Calculated properties

According to r2SCAN+rVV10, the band of the Hf-N stretch of N bonded to two C and Hf (mixed with the rock of CH3 bonded to N; the lower in wavenumber of 2 such; one mode per cell) at the reacting site after the step Ge-H* + Hf(NEtMe)4 → Ge-Hf(NEtMe)3* + HNEtMe on H-terminated Ge(100)-(2×1) (one H per dimer atom) (cell area 1.3 nm²) (remark: the product may have lower forms) has an average length of the stretching bonds of 2.006 Å, a longitudinal interatomic force constant (Cartesian IFC) of the bond of 19.7 eV/Å² and a participation of the named motion in the band of 40 %.
According to rev-vdW-DF2, the band of the Al-O stretch of OH bonded to two Al (one mode per cell) at the reacting site after the step O-H* + MoCl5 → O-MoCl4* + HCl on (0001)-oriented α-Al₂O₃ with a hydroxylated surface (15.3 bridging OH sites/nm²) (cell area 1.4 nm²) (remark: the product may have lower forms) has an average length of the stretching bonds of 1.797 Å.
According to r2SCAN+rVV10, the band of the antisymmetric Si-Cl stretch of Cl bonded to Si (mixed with the motion of the slab's own bonds; the higher in wavenumber of 2 such; one mode per cell) at the reacting site after the step O-H* + SiCl4 → O-SiCl3* + HCl on amorphous SiO₂ with 4.1 OH/nm² (cell area 1.5 nm²) (remark: one small patch, and a learned potential made the glass; the product may have lower forms) has an average length of the stretching bonds of 2.014 Å and a longitudinal interatomic force constant (Cartesian IFC) of the bond of 16.9 eV/Å².
According to r2SCAN+rVV10, the band of the antisymmetric C-H stretch of CH3 bonded to N (2 modes per cell) at the reacting site before the step NMe2* + H* → HNMe2 (earlier: HNMe2 dissociates at a bond to H) on clean Ru(0001) (cell area 1.0 nm²) has an average length of the stretching bonds of 1.098 Å and a longitudinal interatomic force constant (Cartesian IFC) of the bond of 28.5 eV/Å².